Computed values

When the aqueous oxidation of the Ge-Si bond of Ge(SiH3)(OH)2-SiH3 (a cluster model of SiGe) by HO2⁻ (1 further explicit water, etchant at 1 mol/L, multistep oxidation) is calculated with LC-ωPBE-D3(BJ)/SMD//B3LYP-D4 (remark: this method missed its lab check; with so few waters the separated reactants lie too high, so the etchant seems too reactive), the free energy of the pre-reaction complex with respect to the isolated reactants at 25 °C is 8.6 kJ/mol, the Gibbs free energy change at 25 °C from the separated reactants to transition state 1 (Si-O bond-forming step) is 18.8 kJ/mol, the G<sub>rel</sub> of the first intermediate (uncleaved bond) at 25 °C, referenced to the free reactants is -2.5 kJ/mol, the ΔG(INT2) vs. separated reactants (bond broken, site left vacant, 25 °C) is 3.0 kJ/mol, the Gibbs energy of the third transition state relative to the separated reactants (Ge-O forms and O-O breaks, 25 °C) is 47.5 kJ/mol and the free energy of the product complex with respect to the isolated reactants at 25 °C is -454.6 kJ/mol.

When Si in place of Hf at the 180° domain wall on (010) in polar orthorhombic (Pca21) HfO2 (with the tetragonal pattern kept and the polar layers in register, at -1% biaxial strain across the polar axis, charge 0, defect at (0, 0, 0) of the non-polar parent's cell, one defect per 53 Å² of wall, wall moving with oxygen staying in its cation tetrahedron) is calculated with r2SCAN+rVV10 (remark: not checked against measurements; the wall slides freely from some places), the maximum cumulative energy rise as the domain wall passes the defect, easier direction is 1.007 eV and the largest overall uphill energy for the domain wall to get past the defect, harder of the two directions is 1.065 eV.

We ran detailed balance with unit sticking on r2SCAN+rVV10//rev-vdW-DF2 on the RhF<sub>5</sub>/Rh(111) adsorption system (remark: the same calculation in rev-vdW-DF2 missed its lab check on binding energies; the slab's lower magnetic state isn't used) and found that its log10 of the thermal desorption rate constant k<sub>des</sub> in s⁻¹ at 200 °C is -40.0, its log10 of the thermal desorption rate constant k<sub>des</sub> in s⁻¹ at 300 °C is -29.9 and its log10 of the thermal desorption rate constant k<sub>des</sub> in s⁻¹ at 400 °C is -22.8.

When a vacuum-separated HfO<sub>2</sub> (111) slab containing 5 cation planes and constructed from the nonpolar orthorhombic structure (space group Pbcn) (indexed to lattice parameters 4.9, 5.7 and 5.2 Å, clean slab with relaxed in-plane lattice vectors, areas of the bulk-truncated slab) is calculated with PBEsol on r2SCAN+rVV10 geometries (remark: not checked against measurements), the bulk energy difference ΔE, parent phase minus monoclinic (P21/c) phase is 133.1 meV per cation.

We ran PBE0-D3(BJ) on the gas-phase reaction Pt(MeCp)Me3 + H2O → Pt(MeCp)Me2(OH) + CH4 and found that its imaginary frequency of the transition state (absolute value) is 1111 cm⁻¹, its length of the O-H bond being cleaved at the first-order saddle point is 1.359 Å, its length of the Pt-C bond being cleaved at the first-order saddle point is 2.338 Å, its forming C-H bond length in the transition state is 1.308 Å and its forming Pt-O bond length in the transition state is 2.151 Å.

We ran rev-vdW-DF2 on the loss of one Cl atom from adsorbed AlH(CH<sub>3</sub>)<sub>2</sub>Cl to the Al/Ir-terminated IrAl(110) surface, leaving AlH(CH<sub>3</sub>)<sub>2</sub>* and Cl* (remark: this method missed its lab check; a bond is so stretched that an adsorbate may be little more than its pieces) and found that its activation energy (E<sub>a</sub>) relative to the adsorbed reactant state is 0.34 eV.

When N<sub>O</sub> in rhombohedral PZT 50/50 (Pb<sub>2</sub>ZrTiO<sub>6</sub>) [R3m, rhombohedral] (Wyckoff site 9b, coordinated by 1 Zr, 1 Ti and 1 Pb at an average distance of 2.19 Å) is calculated with HSE06 (remark: the host's gap is unsure; not checked against measurements), the (+4/-1) charge transition level above the VBM is 1.31 eV and the (+4/-1) charge transition level below the CBM is 2.62 eV.

When the gas-phase dissociation Co(MeCp)H → Co(MeCp) + H is calculated with r2SCAN-D4//ωB97X-D3(BJ) (remark: not checked against measurements), the bond dissociation energy D_0 is 3.08 eV.